DFT results

Ca<sub>2</sub>O<sub>3</sub>Sr (10-12) surface (P-3m1)
functional: G0W0 from r²SCAN, with the vacuum from r²SCAN
G0W0 ionization potential: 5.52 eV
electron affinity from one-shot GW: -0.49 eV

Ba<sub>2</sub>BiNbO<sub>6</sub> (01-12) surface (R-3)
functional: band alignment in G0W0 (on r²SCAN's bands)
remark: from the mean of two faces 2.3 eV apart
G0W0 ionization potential: 4.38 eV
electron affinity from one-shot GW: 0.99 eV

scheelite-type SrMoO4 (I41/a), (001) surface
functional: band alignment in G0W0 (on r²SCAN's bands)
G0W0 ionization potential: 8.65 eV
EA (G0W0, most stable surface): 2.54 eV

Ba2InO3F (P4/nmm), (100) surface
functional: band alignment in G0W0 (on r²SCAN's bands)
G0W0 ionization potential: 4.98 eV
electron affinity from one-shot GW: 0.66 eV

Hg3(BO3)2 (R-3c), (11-20) surface
functional: band alignment in G0W0 (on r²SCAN's bands)
G0W0 ionization potential: 8.74 eV
electron affinity from one-shot GW: 4.14 eV

silicon ditelluride (SiTe<sub>2</sub>) (Fdd2), (110) surface plane
functional: band alignment in G0W0 (on r²SCAN's bands)
G0W0 ionization potential: 6.20 eV
electron affinity from one-shot GW: 4.06 eV
G0W0 driving force for photocatalytic hydrogen evolution at pH 7: -0.04 eV
G0W0 driving force for oxygen evolution at pH 7: 0.95 eV
limiting driving force for water splitting at pH 7 on the most stable surface (G0W0): -0.04 eV

N<sub>11</sub>Sn<sub>6</sub>Y<sub>3</sub> (100) surface (P4bm), atoms: as cut
functional: band alignment in G0W0 (on r²SCAN's bands)
G0W0 ionization potential: 5.75 eV
electron affinity from one-shot GW: 3.69 eV

ZnCN2 (R-3m), (01-12) surface
functional: band alignment in G0W0 (on r²SCAN's bands)
G0W0 ionization potential: 6.76 eV
EA (G0W0, most stable surface): 2.67 eV

AlNaTe<sub>3</sub> (100) surface (P2<sub>1</sub>/c)
functional: band alignment in G0W0 (on r²SCAN's bands)
remark: about 0.5 eV more on a face of like energy
G0W0 ionization potential: 5.41 eV
EA (G0W0, most stable surface): 3.51 eV

O<sub>6</sub>Sc<sub>2</sub>Sr<sub>3</sub> (11-20) surface (R-3c)
functional: band alignment in G0W0 (on r²SCAN's bands)
G0W0 ionization potential: 5.17 eV
EA (G0W0, most stable surface): -0.89 eV

fresnoite (Ba<sub>2</sub>O<sub>8</sub>Si<sub>2</sub>Ti), (110) surface plane
functional: G0W0 from r²SCAN, with the vacuum from r²SCAN
remark: a learned potential puts a cut that couldn't be used 0.13 J/m² lower
G0W0 ionization potential: 8.15 eV
electron affinity from one-shot GW: 1.09 eV

GaKTe<sub>2</sub> (110) surface (I-42d)
functional: band alignment in G0W0 (on r²SCAN's bands)
remark: about 0.5 eV more on a face of like energy
G0W0 ionization potential: 5.56 eV
electron affinity from one-shot GW: 3.04 eV
G0W0 driving force for oxygen evolution at pH 7: 0.30 eV